| Compound | Symmetry | Theory | Remark | Bulk modulus [GPa] |
|---|---|---|---|---|
| Mo₂S₃Te₃Zr | P3m1 | r²SCAN+rVV10 | - | 40 |
| BaLa₂Zn₃ | P4/mmm | PET-MAD-S 1.6 (machine-learned potential) | - | 37 |
| As₃BGa₃N | Pmm2 | GGA-PBEsol | - | 101 |
| Co₂Ga₃Mn | P4/mmm | HSE | doubtful | 112 |
| Mg3CdPd6Si2 | R3m | GGA-PBEsol | - | 137 |
| HfMg₂N₄Zr | P2/m | GGA-PBEsol | - | 190 |
| HfS₆TiZr | Cm | MACE-MPA-0+D3(BJ) (machine-learned potential) | - | 45 |
| Au₃PdZr₂ | P4mm | MACE-MPA-0 (machine-learned potential) | - | 150 |
| Pd₇Zn | Fm3̄m | GGA-PBEsol | - | 195 |
| CuIr₂Zn₃ | Cmmm | GGA-PBEsol | - | 198 |
| AgCuIn₂Se₂Te₂ | P1 | GGA-PBEsol | - | 52 |
| HfSr₂Te₄ | Pbam | GGA-PBEsol | - | 37 |